| Formula | Space group | Case | expt. | Theory | Remark | Enthalpy of formation [eV atom⁻¹] |
|---|---|---|---|---|---|---|
| Bi2STeI2 | Pm | - | - | DFT-LDA | doubtful: it includes the strain energy of another functional's geometry | -0.5 |
| Nb2WSe6 | #12 | - | - | r2SCAN+D3(BJ) | - | -0.8 |
| Cd2Zn6SeS5Te2 | Cm | - | - | GGA-PBEsol | - | -0.6 |
| V2Mo5 | C2/m | - | - | GGA-PBEsol | - | -0.1 |
| Y2Co3Al | R-3m | - | - | r²SCAN | doubtful: it includes the strain energy of another functional's geometry | -0.1 |
| TiAs | #198 | - | TiAs (P63/mmc): formation enthalpy -149.7 kJ/mol | HSE | doubtful: it includes the strain energy of another functional's geometry | -1.0 |
| Y6AsS5 | #12 | - | - | GGA-PBEsol | - | -2.1 |
| La3Cu | #62 | - | - | r²SCAN | - | -0.1 |
| SnGe2Se2Te | #156 | - | - | HSE | doubtful: it includes the strain energy of another functional's geometry | -0.2 |
| TiAl3Co2Cu4 | #38 | - | - | TM | doubtful: it includes the strain energy of another functional's geometry | -0.4 |
| SnPt3Te8 | #164 | - | - | SG4 | - | -0.4 |
| IrSbTe | #29 | - | - | MACE-MPA-0 (machine-learned potential) | - | -0.4 |
| YAl2InN4 | #12 | - | - | DFT-LDA | - | -1.2 |
| Tl2HSBr | #11 | - | - | N12 | doubtful: it includes the strain energy of another functional's geometry | -0.4 |
| Pd20Ag3Au | #139 | - | - | r²SCAN | - | 0.0 |
| MnNi3Ga | #15 | - | - | GGA-PBEsol | - | -0.2 |
| Ge3S2I2 | #12 | - | - | r²SCAN | doubtful: it includes the strain energy of another functional's geometry | -0.3 |
| TiRuP | #189 | - | - | r2SCAN+SOC | doubtful: it includes the strain energy of another functional's geometry | -1.1 |
| Ga6Al2PNAs6 | #38 | - | - | PET-OMat-S (machine-learned potential) | - | -0.4 |
| Sr3SnGe2F18 | R32 | - | - | SevenNet-l3i5+D3(BJ) (machine-learned potential) | - | -3.1 |
| Zr3RuRh2 | #164 | - | - | PET-OMAD-S (machine-learned potential) | - | -0.7 |
| YMnPdSi2 | #119 | - | - | HSE | doubtful: it includes the strain energy of another functional's geometry | -0.5 |
| Au2SbF8 | #12 | freestanding sheet, number of layers: 1 | - | HSE06+D3(BJ) | doubtful: it includes the strain energy of another functional's geometry | -1.4 |
| tetragonal CaTiO3 perovskite | - | - | CaTiO3 (Pnma): formation enthalpy -1660.6 kJ/mol, or -3.4422 eV/atom (298 K) | GGA-PBEsol | - | -3.3 |